Calculated properties

r2SCAN meta-GGA run on YNbO₄ in No. 14, -1.5% biaxial strain in the (100) plane (remark: doubtful) finished: effective mass of electrons = 0.70 m_e
DFT (PBE) run on ZrMoN2 in R-3m finished: formation energy from the elements = -0.9 eV atom⁻¹
DFT (PBEsol) run on SrAl₂HfO₆ in No. 155 finished: V/N = 10 Å3/atom
DFT-LDA run on Bi in Im-3m finished: compression modulus = 62 GPa; vs measured: Bi (I, R-3m): bulk modulus 31.5 GPa
DFT (PBE) run on ScIn₂YN₄ in No. 156 finished: calculated band gap = 0.8 eV
DFT (PBE) run on ordered LiTa₀.₅Nb₀.₅O₃ in No. 148, +1.5% uniaxial strain along [0001] finished: V/N = 11 Å3/atom
DFT (PBEsol) run on PdNi₃ in No. 225 finished: formation energy from the elements = 0.1 eV atom⁻¹
PBE+D3(BJ) run on ordered SnS₁.₇₅Se₀.₂₅ in No. 8, +3% biaxial strain in the (100) plane finished: calculated smallest direct gap = 0.812 eV
PET-OMat-S (machine-learned potential) run on ZnSiN₂ in No. 156 finished: lowest zone-centre optic mode frequency (negative when imaginary) = 165.7 cm-1
vdW-DF-C09 run on anti-PbCl2-type Cs₂S (remark: doubtful) finished: hole conductivity effective mass (directional harmonic mean) = 1.737 m_e
DFT (PBE) run on Ni₂CuSn in No. 38 finished: distance from Cu to its farthest first-shell neighbor = 2.876 angstrom
PBE+U run on Ni₅ReO₈ in No. 8 finished: formation energy from the elements = -1.4 eV atom⁻¹